First-principles data

compound & symmetry & case & functional & remark & result \\
\hline
Zn$_{2}$HgCdTe$_{4}$ & No. 82 & +2.25% [110] uniaxial strain, lateral dimensions fixed & Stillinger-Weber (force field) & - & energy difference ΔE with respect to the unstrained lattice 3.465 meV per atom; uniaxial stress σ (positive in tension) 1.591 GPa \\
zinc-blende BeSe & F-43m & -1% uniaxial strain along [110] & MS2 & - & energy difference ΔE with respect to the unstrained lattice 0.883 meV per atom; uniaxial stress σ (positive in tension) -1.525 GPa \\
Hf$_{4}$CN$_{3}$ & No. 65 & +1.5% uniaxial deformation along [100] & PET-MAD-S 1.6 (machine-learned potential) & - & energy difference ΔE with respect to the unstrained lattice 2.591 meV per atom; uniaxial stress σ (positive in tension) 4.756 GPa \\
PbSi$_{3}$Ge$_{4}$ & No. 38 & +6.75% [001]/[010] shear strain & PBE & doubtful & energy difference ΔE with respect to the unstrained lattice 14.59 meV per atom \\
As$_{2}$Se$_{3}$ & No. 12 & (100) biaxial strain, ε$_{∥}$ = +4.5%, ε$_{⊥}$ = 0 & PBE+D3(BJ) & - & energy difference ΔE with respect to the unstrained lattice 28.14 meV per atom; average in-plane stress (tensile positive) 3.921 GPa \\
GaAl$_{5}$P$_{6}$ & No. 157 & biaxial ε$_{∥}$ = -1.6%, (0001) plane & r2SCAN+D3(BJ)-ATM & - & energy difference ΔE with respect to the unstrained lattice 6.944 meV per atom; average in-plane stress (tensile positive) -3.499 GPa \\
CrCuO$_{2}$ & No. 12 & biaxial ε$_{∥}$ = -0.5%, (001) plane & CHGNet 0.3.0 (machine-learned potential) & doubtful & energy difference ΔE with respect to the unstrained lattice 0.296 meV per atom; average in-plane stress (tensile positive) -0.833 GPa \\
SnGe$_{2}$N$_{4}$ & No. 160 & (0001) biaxial strain, ε$_{∥}$ = +2.4%, ε$_{⊥}$ = 0 & PET-MAD-S 1.6 (machine-learned potential) & - & energy difference ΔE with respect to the unstrained lattice 19.76 meV per atom; average in-plane stress (tensile positive) 11.32 GPa \\
SnGeSi$_{4}$N$_{8}$ & No. 6 & biaxial ε$_{∥}$ = -1%, (001) plane & PBE & - & energy difference ΔE with respect to the unstrained lattice 2.579 meV per atom; average in-plane stress (tensile positive) -3.350 GPa \\
SnCdO$_{3}$ & No. 12 & biaxial ε$_{∥}$ = -3%, (010) plane & MACE-MPA-0 (machine-learned potential) & - & energy difference ΔE with respect to the unstrained lattice 15.92 meV per atom; average in-plane stress (tensile positive) -5.883 GPa \\
PtHfSi & No. 216 & +2% uniaxial deformation along [001] & PBE & - & energy difference ΔE with respect to the unstrained lattice 2.890 meV per atom; uniaxial stress σ (positive in tension) 2.475 GPa \\
NbO2 & I41/a & -1.6% uniaxial strain along [001] & PBEsol & - & energy difference ΔE with respect to the unstrained lattice 2.749 meV per atom; uniaxial stress σ (positive in tension) -4.598 GPa \\